Simulation summary

Q: What does r²SCAN+rVV10 give for the etch step PF3(g) → F (on 1 Ga) + PF2 (on 1 Ga and 1 N), with the surface's Ga-N formed, and Ga-N parted (PF3 breaking its P-F bond) on unpassivated GaN(10-10) surface (0.99 nm² cell) (remark: the saddle covers only a later part of the step; charges from the smooth valence density)?
A: The Bader effective charge of the reacting Ga atom at the reaction's saddle point is 1.59 e, the Bader effective charge of the reacting N atom at the reaction's saddle point is -1.84 e, the Bader effective charge of the reacting P atom at the reaction's saddle point is 2.90 e and the Bader effective charge of the reacting F atom at the reaction's saddle point is -0.81 e.

Q: What does r²SCAN+rVV10 give for the etch step PF3(g) → F (on 1 Ga) + PF2 (on 1 As) (PF3 breaking its P-F bond) on unpassivated GaAs(110) surface (1.35 nm² cell) (remark: charges from the smooth valence density)?
A: The Bader effective charge of the reacting Ga atom at the reaction's saddle point is 1.01 e, the Bader effective charge of the reacting As atom at the reaction's saddle point is -0.60 e, the Bader effective charge of the reacting P atom at the reaction's saddle point is 1.78 e and the Bader effective charge of the reacting F atom at the reaction's saddle point is -0.74 e.